[r2SCAN with HSE06 band edges] AgBiS2 (silver bismuth sulfide) (#166), S_{Bi} center, growth conditions giving the lowest defect formation energy (remark: further charges may be stable): formation energy with Fermi level at valence band top (charge 0) = 1.51 eV, formation energy with Fermi level at valence band top (charge -1) = 1.62 eV